Computed values

With LAK on r²SCAN geometries, we obtain for an O atom (bonded to 3 Ga; 2.93 Å from the defect) at an O vacancy holding two H (charge +2; as one H on metal and a hydroxyl; the missing O was bonded to 1 In and 2 Ga; nearest metals Ga at 1.8 Å, Ga at 1.9 Å, In at 2.5 Å, Ga at 3.2 Å and Ga at 3.6 Å) in amorphous In-Ga oxide (In:Ga = 1:5) (remark: such values missed their lab check; a learned potential made the glass) a ¹⁷O C_Q of 5.55 MHz.
With RPBE on r²SCAN geometries, we obtain for the point defect Na_i in ZrSi2 [Cmcm, no. 63] (remark: not checked against measurements; it pushes an atom of Si off its site) a solution energy of Na relative to bulk Na of 4.41 eV.
With rev-vdW-DF2, we obtain for substitutional Cu at the Ti site 1.1 Å below the Si/Ti-terminated Ti5Si3(0001) surface (remark: this method missed its lab check on pure metals) an E_sub (Cu replacing Ti, solid Cu and Ti as references) of 1.78 eV and a segregation energy relative to the equivalent site 3.8 Å below the surface (negative if this site is favored) of 0.34 eV.
With HISS + one-dimensional multiphonon theory with HSE06 coupling, we obtain for the point defect F_i in alpha-quartz SiO2 [P3221, no. 154] (net spin moment: 0 μB for charge +1, 1 μB for charge 0, metastable defect configuration for charge 0) (remark: the same atoms are lower as another defect; a lower electronic state was found; such values missed their lab check badly, and real capture can be far faster) a direct NMP hole capture cross section, 300 K, charge state 0 of 7.1e-19 cm².
With r²SCAN+rVV10, we obtain for cubic zinc-blende GaN with 4.17% of the cations substituted by Sr and 4.17% by Hf (zero pressure, one Ga44Sr2Hf2N48 SQS) (remark: not checked against measurements) a ΔE relative to wurtzite of 37.5 meV per formula unit.
Calculations on an ordered monolayer of the amine C6H7N (R-NH2 → RNH2*, R = phenyl) on (111) face of bare gold (areal density 3.92 nm⁻², 2-molecule supercell) with rev-vdW-DF2 (remark: not checked against measurements; without the herringbone reconstruction) yield a substrate workfunction (WF) before SAM deposition of 5.49 eV.
Calculations on In replacing Si near the interface of an amorphous SiO2 layer on amorphous InGaZnO4 (within a-SiO2, 2.1 Å beyond interface 1, first shell of 4 O) with TASK (remark: one site in one model; a metastable level in HSE06; includes a wider rearrangement of the stack; involves a charge at which the stack's own anions bond to each other; not converged with the cell's size; its depth differs with its charge; the same calculation in HSE06 missed its lab check) yield a Fermi level above the amorphous InGaZnO4 VBM at which charge states +1 and 0 have equal formation energy of 0.11 eV.
With PBEsol, we obtain for polar orthorhombic ZrO2 (space group 29) with cation-site Nd at 6.25% and compensating O vacancies on 1.56% of the O sublattice ((111)-oriented film at +2% epitaxial strain, biaxial, one Zr30Nd2O63 special quasirandom structure, uniform switching through the t-phase) (remark: the same calculation in r2SCAN+rVV10 missed its lab check; probably an upper bound; the tetragonal structure is distorted; real films switch at far lower fields) an Ec (intrinsic, max. path slope, forward) of 12.1 MV/cm and an intrinsic coercive field from the maximum slope of the switching path, backward of 4.1 MV/cm.
Calculations on a C atom (bonded to 3 H and In; one of 2 alike) of intact adsorbed InMe3 on bare, unpassivated amorphous Al2O3 (adsorbed at a surface density of 0.90 × 10¹⁴ per cm²) with HSE06 ΔSCF on r²SCAN+rVV10 geometries (remark: not checked against measurements; one small patch, and a learned potential made the glass; partly dissociated, with a bond stretched by over 18%; at best metastable, as a reacted form is lower) yield a C 1s core-level shift (CLS) referenced to C with 3 H and one In as bonded neighbors in the free TMIn molecule of 0.24 eV.
Calculations on an O atom (bonded to 1 In and 2 Ga; 3.46 Å from the defect) at an O vacancy with one H 2.1 Å away (charge -1; as H on metal; the missing O was bonded to 1 In and 2 Ga; the metals nearest to the vacant site are Ga at 1.4 Å, In at 1.7 Å, Ga at 2.5 Å, Ga at 3.4 Å and Ga at 3.4 Å) in indium gallium oxide (amorphous, 1 In per 1 Ga) with r2SCAN (remark: such values missed their lab check; a learned potential made the glass; the structure isn't a minimum in HSE06; metals trap two of the electrons, and in HSE06 such forms are almost never as stable as charge +1) yield a ¹⁷O C_Q of 6.34 MHz and an EFG asymmetry parameter η of 0.59.
Calculations on the gas-phase insertion BCl3 + GeH2 → BCl2GeH2Cl with ωB97M-V//ωB97X-D3(BJ) yield a H(products) − H(reactants) at 298 K of -138.5 kJ/mol, a molar Gibbs energy change on reaction at 100 °C and a pressure of 1 bar of -85.9 kJ/mol, a molar Gibbs energy change on reaction at 200 °C and a pressure of 1 bar of -71.2 kJ/mol, a molar Gibbs energy change on reaction at 300 °C and a pressure of 1 bar of -56.6 kJ/mol and a molar Gibbs energy change on reaction at 400 °C and a pressure of 1 bar of -42.0 kJ/mol.
Calculations on vacancy-mediated Ir diffusion in Nb4N3 [I4/mmm, no. 139] (substitutional on the Nb site, paired with V_Nb) with r2SCAN (remark: this method missed its lab check) yield an activation energy of diffusion at a fixed vacancy concentration of 3.09 eV.